{"compound": "gas-phase reaction Mg(iPr)Cl → MgCl + iPr", "method": "a collision-limit estimate on PBE0-D3(BJ)", "remark": "not checked against measurements", "log10 of an upper bound on the high-pressure rate constant in s⁻¹ at 200 °C": -3.2, "log10 of an upper bound on the high-pressure rate constant in s⁻¹ at 300 °C": 0.6, "log10 of an upper bound on the high-pressure rate constant in s⁻¹ at 400 °C": 3.2}
{"compound": "gas-phase reaction Ti(iBu)Cl3 → TiCl3 + iBu", "method": "a collision-limit estimate on r2SCAN-D4//PBE0-D3(BJ)", "remark": "not checked against measurements", "log10 of an upper bound on the high-pressure rate constant in s⁻¹ at 200 °C": -3.8, "log10 of an upper bound on the high-pressure rate constant in s⁻¹ at 300 °C": 0.3, "log10 of an upper bound on the high-pressure rate constant in s⁻¹ at 400 °C": 3.2}
{"compound": "the gas-phase reaction BMe2(tBu) → BMe2 + tBu", "method": "a collision-limit estimate on ωB97M-V//PBE0-D3(BJ)", "remark": "not checked against measurements", "log10 of an upper bound on the high-pressure rate constant in s⁻¹ at 200 °C": -23.3, "log10 of an upper bound on the high-pressure rate constant in s⁻¹ at 300 °C": -15.7, "log10 of an upper bound on the high-pressure rate constant in s⁻¹ at 400 °C": -10.4}
{"compound": "the gas-phase reaction SnH3(OEt) → SnH2(OEt) + H", "method": "a collision-limit estimate on r2SCAN-D4//PBE0-D3(BJ)", "remark": "not checked against measurements", "log10 of an upper bound on the high-pressure rate constant in s⁻¹ at 200 °C": -15.6, "log10 of an upper bound on the high-pressure rate constant in s⁻¹ at 300 °C": -9.9, "log10 of an upper bound on the high-pressure rate constant in s⁻¹ at 400 °C": -5.9}
{"compound": "gas-phase reaction Mn(Me-amd)2 → Mn(Me-amd) + Me-amd", "system": "Me-amd: N,N'-dimethylacetamidinato", "method": "a collision-limit estimate on ωB97M(2)//PBE0-D3(BJ)", "remark": "not checked against measurements", "log10 of an upper bound on the high-pressure rate constant in s⁻¹ at 200 °C": -22.2, "log10 of an upper bound on the high-pressure rate constant in s⁻¹ at 300 °C": -14.8, "log10 of an upper bound on the high-pressure rate constant in s⁻¹ at 400 °C": -9.7}
{"compound": "gas-phase reaction PbEt2 → PbEt + Et", "method": "a collision-limit estimate on r2SCAN-D4//PBE0-D3(BJ)", "remark": "not checked against measurements", "log10 of an upper bound on the high-pressure rate constant in s⁻¹ at 200 °C": 3.8, "log10 of an upper bound on the high-pressure rate constant in s⁻¹ at 300 °C": 6.6, "log10 of an upper bound on the high-pressure rate constant in s⁻¹ at 400 °C": 8.5}
{"compound": "gas-phase reaction InH(NMe2)2 → InH(NMe2) + NMe2", "method": "a collision-limit estimate on PBE0-D3(BJ)", "remark": "not checked against measurements", "log10 of an upper bound on the high-pressure rate constant in s⁻¹ at 200 °C": -5.6, "log10 of an upper bound on the high-pressure rate constant in s⁻¹ at 300 °C": -1.2, "log10 of an upper bound on the high-pressure rate constant in s⁻¹ at 400 °C": 1.9}
{"compound": "the gas-phase reaction YCl2(NMe2) → YCl2 + NMe2", "method": "a collision-limit estimate on PBE0-D3(BJ)", "remark": "not checked against measurements", "log10 of an upper bound on the high-pressure rate constant in s⁻¹ at 200 °C": -19.9, "log10 of an upper bound on the high-pressure rate constant in s⁻¹ at 300 °C": -13.1, "log10 of an upper bound on the high-pressure rate constant in s⁻¹ at 400 °C": -8.3}